Computed values

AlH(CH3)2 adsorbed on Al/Ni-terminated NiAl(110) precovered with 5.3 CH3 per nm², 0.94 nm² cell by rev-vdW-DF2 -> shortest interfacial Al–Ni bond, adsorbate Al to surface Ni 2.50 Å, shortest adsorbate-surface Al-Al bond length 2.94 Å, shortest interfacial H–Ni bond, adsorbate H to surface Ni 1.55 Å, d_Al–C of the adsorbed species 2.00 Å, d_Al–H of the adsorbed species 1.94 Å